{"formula": "Co at the Ir/SiO2 coincidence phase boundary, (111) plane of Ir against the O-terminated (0001) plane of α-quartz SiO2", "case": "most stable solute position, Γ = 1/0.83 atoms/nm², 13:4 interface supercell, twisted by 13.9°, SiO2 lattice strained -0.4% and -0.4%", "xc": "r²SCAN", "remark": "an idealized interface, with no sites tried inside the SiO2; the partner has distorted", "Co solute charge from Bader analysis [e]": 1.34, "Hirshfeld-partitioned magnetic moment of solute Co [μ_B]": 2.57}